Calculated properties

chalcopyrite MgSiP$_{2}$, Ti$_{\mathrm{Mg}}$, 1 in 8 | DFT-PBEsol | net spin moment of the cell 1.932 μB | largest spin moment on one atom 1.130 μB
intermetallic NiAl$_{2}$ [No. 139], In$_{\mathrm{Al}}$ (10-fold site), 1 in 20 | DFT-r2SCAN | lattice constant a 4.017 Å | lattice constant c 11.25 Å | mean distance from the doped site to its 10 nearest neighbours 2.760 Å | change in volume per atom 1.593 %
Zn3PbSe4 [Pm-3m] | optB88-vdW | reflectance at 589 nm 50.90 % | refractive index at 589 nm 3.402 | extinction coefficient at 589 nm 2.887 | refractive index at 193 nm 1.094 | extinction coefficient at 193 nm 1.832
Fe4Pt4Ni5 [I4/m] | PET-OMat-S (machine-learned potential) | volume 12.8 Å³ per atom
Ga$_{4}$N$_{2}$AsSb [No. 115], Te$_{\mathrm{Sb}}$, 1 in 4 | r2SCAN+SOC (remark: doubtful) | density of states within about 0.4 eV of the Fermi level 0.158 states/eV per atom
BaAg$_{2}$Ge$_{2}$ (barium silver germanide), (100)-oriented film, about 9 Å thick, with Au for the outermost Ag | DFT-PBEsol | mean distance to the nearest neighbour 2.741 Å | height between the outermost atoms 7.098 Å | distance from a replaced site to the nearest atom of the rest of the film 2.582 Å
Ag$_{2}$IrF$_{6}$ (silver iridium fluoride) [No. 162], neutral Vac$_{\mathrm{F}}$, 27-atom cell | DFT-r2SCAN | mean outward shift of the defect site's first shell of neighbours -0.116 Å | largest shift of a host atom 0.265 Å
Hf$_{2}$NbC$_{3}$ (hafnium niobium carbide) [No. 164], Ti$_{\mathrm{Nb}}$, 1 in 4 | DFT-r2SCAN | lattice constant a 3.233 Å | lattice constant c 7.927 Å | mean distance from the doped site to its 6 nearest neighbours 2.247 Å | change in volume per atom -0.618 %